With r²SCAN+rVV10, we obtain for Ta3WC4 (P2/m) (remark: doubtful: it includes the strain energy of another functional's geometry) a ΔE relative to the C2/m ordered structure (46% unlike pairs) of 8.327 meV atom⁻¹.